The reaction Ca-O + NH3 → Ca-NH2 + H-O of one molecule with one Ca-O bond in glassy CaMgSi2O6 (at one 2.38 Å bond picked for a low transition state, with the attacked Ca bonded to 5 O, and the leaving O to 1 Si and 3 Ca at angles of 112°, 118° and 136° to the bond, with the molecule beside it, before it reacts) was studied in r2SCAN+rVV10 (remark: a learned potential made the glass; other bonds change too), where its distance of the departing oxygen atom from the attacked calcium atom equals 2.49 angstrom, its Ca···N separation of the attacked centre and the guest molecule's N equals 2.68 angstrom, its N–H distance (N from the molecule, H the transferred atom) equals 1.04 angstrom and its d(O_leaving–H_transferred) equals 1.60 angstrom.

Within RPBE//rev-vdW-DF2, SiHCl3 on Si-terminated NiSi2(111) with 15.6 preadsorbed Si atoms per nm² (1.15 nm² cell) (remark: the same calculation in rev-vdW-DF2 missed its lab check on clean surfaces) is found to have an energy of adsorption (negative = exothermic) of 0.24 eV and an adsorption energy relative to that on the clean surface (positive = destabilized) of 0.01 eV.

Within optB88-vdW//rev-vdW-DF2, the elementary step SiH3OC(CH3)(CHC(CH3)(O))(ads) → acac(ads) + SiH3(ads) on the Ir(100) surface (acac: acetylacetonate) (remark: the same calculation in rev-vdW-DF2 missed its lab check; the path may rise further; it probably has a faster way to split; only an estimate, as no saddle converged; a reactant or product has no intact minimum; further bonds break past the saddle) is found to have a TS energy vs. gas-phase reactant of -1.94 eV.

Within r2SCAN on r2SCAN+rVV10 geometries, a freestanding (100)-oriented tetragonal HfO2 (P42/nmc) thin film with a thickness of 8 cation layers (indexed on a 3.6 × 3.6 × 5.2 Å cell, with 1 × (O replaced by NH) on each face per 37 Å² cell) (remark: not checked against measurements; it may have no barrier to the lower form; rough, as the bare film leaves this phase; only metastable) is found to have a reaction energy ΔE per replacement of O with NH on the pristine film, consuming NH3 and releasing H2O (negative if favourable) of 1.774 eV.

HCl adsorbed on Al-terminated D023-ZrAl3(110) was studied in rev-vdW-DF2 (remark: this method missed its lab check), where its energy of adsorption (negative = exothermic) equals -0.26 eV.

Within PBEsol on r2SCAN+rVV10 geometries, a freestanding ZrO2 membrane with (111) faces and 5 cation layers, derived from the polar oIII polymorph (Pca2_1) (polar axis c, with 4 × (O replaced by 2 F) on each face per 46 Å² cell) (remark: not checked against measurements) is found to have an E_vac at the face with positive polarisation charge referenced to E_vac at the face with negative polarisation charge of -0.34 eV.

Within r2SCAN with semicore states, an In atom (bonded to 5 O at 2.11 to 2.23 Å) in amorphous In-Ga-Zn-O (In:Ga:Zn = 5:1:3) (defect-free, quenched sample 6) (remark: such values missed their lab check, which had only other elements; a learned potential made the glass; the sign means little, as η is near 1) is found to have a ¹¹⁵In nuclear quadrupole coupling constant (C_Q) of 189 MHz.

Randomly distributed O interstitials in Al1 Co1 in #221 (11.8 per 100 lattice sites, begun with parallel moments, atoms at rest, averaged over directions, two spin channels in parallel) was studied in LDA + Kubo-Greenwood on PBEsol geometries (remark: not checked against measurements; spin mixing could raise it; the interstitials may not be on their most stable site; another site could change it twofold or more; not fully relaxed), where its residual resistivity ρ0 equals 207 μΩ cm and its ratio of residual resistivity ρ0 to defect content equals 18 μΩ cm per % of sites.

Within r²SCAN, a Sc dopant on a Si site (ScSi) in 3C-SiC (net spin 1 μB at charge 0 and 0 μB at charge -1) (remark: such energies were too low in their lab check) is found to have a vertical optical emission energy, conduction band to defect, charge 0 before capture of 1.03 eV and a vertical valence-band-to-defect transition energy, initial charge 0 of 0.69 eV.

Within r2SCAN-D4//ωB97X-D3(BJ), the reactant complex of the gas-phase abstraction Ru(chd)(CO)3 + F → Ru(cyclo[CH2CHCHCHCHCH])(CO)3 + HF (doublet; chd: 1,3-cyclohexadiene) (remark: not checked against measurements) is found to have an enthalpy relative to the separated reactants at 298 K of -244.1 kJ/mol.

interstitial O near the SiO2/Si0.5Ge0.5(001) interface, with Si0.5Ge0.5 strained to match Si (0.9 Å into the Si0.5Ge0.5 from interface 2, bonded to 2 Si at charge 0, bonded to 2 Si at charge -2) was studied in TASK (remark: one site in one model; one charge is only metastable; the defect moves or rebonds away from this site; its depth differs with its charge; the same calculation in HSE06 missed its lab check), where its 0/-2 CTL relative to the Si0.5Ge0.5 VBM equals 2.19 eV.

Within HSE06 on r2SCAN+rVV10 geometries, perovskite KTaO3 with 2 K replaced by Na in a supercell of 8 formula units (one quasi-random cell, stress-free, space group P4/mmm) (remark: not checked against measurements; its symmetry isn't settled) is found to have a computed band-gap energy of 3.63 eV.